Mg2Zn3S2Te3 in Cm by HSE => calculated widest gap near the Fermi level 1.616 eV, calculated gap between filled and empty levels 1.616 eV
Y8P4TeSe3 in Imm2 by r²SCAN => formation energy -1.99 eV per atom
NiCoRuFe in Fmmm, #69 by RPA@PBEsol (remark: doubtful: it includes the strain energy of another functional's geometry) => formation energy 0.10 eV per atom
YLa2Sb2 in P4/mbm, #127, Si_Sb, site fraction 1/16 by r²SCAN => lattice constant a 8.443 Å, lattice constant c 4.439 Å, mean distance from the doped site to its 9 nearest neighbours 3.269 Å, change in volume per atom -0.777 %
Nb2Ti2C3 (001) in C2/m, #12, 5.3 Å thick layer by r2SCAN+SOC (remark: doubtful: it includes the strain energy of another functional's geometry) => surface energy 2.58 J/m²
TiMn2S4 (010) in Cm, #8, 6.4 Å thick layer by DFT-LDA => calculated band gap 0.00 eV
PdZrTe4 in P-3m1, #164, neutral Pd_Te (next to 3 Pd), 24-atom supercell by r2SCAN+rVV10 => density of states within about 0.4 eV of the Fermi level 0.355 states/eV per atom
FeCu2Al4 in I4/mmm by MACE-MPA-0 (machine-learned potential) => shear modulus (Hill average) 65.48 GPa, Young's modulus (Hill average) 167.2 GPa, elastic constant C11 219.1 GPa, elastic constant C12 53.53 GPa, elastic constant C13 92.26 GPa, elastic constant C33 210.7 GPa
CoVAs (001) in Pnma, #62, 6.8 Å thick layer by DFT-LDA (remark: doubtful: it includes the strain energy of another functional's geometry) => surface energy 2.53 J/m²
Zr3Hf4N7 in C2/m, #12, neutral Zr_Hf (site 2 of 2), 42-atom supercell by r²SCAN => density of states within about 0.4 eV of the Fermi level 0.312 states/eV per atom
VMoS4 in Cm, #8, atomically thin sheet, 1-layer by SCAN+rVV10 => work function 6.15 eV
Cu2STe in P4mm, sheet, 1 layer by r2SCAN+D3(BJ) => calculated band gap 0.00 eV
Sn4AgAuNi2 (010) in C2/m, #12, 4.1 Å thick layer by r²SCAN => surface energy 0.86 J/m²
Co3FeSc2 (10-10) in P63/mmc, #194, 12.6 Å thick layer by HSE => calculated band gap 0.00 eV
Co3FeN4 in P-43m, #215 by DFT-LDA => calculated band gap 0.00 eV
Cr4ZrHf in F-43m, #216, neutral Zr_Hf, 24-atom supercell, elemental reference states by HSE (remark: doubtful: it includes the strain energy of another functional's geometry) => formation energy 0.19 eV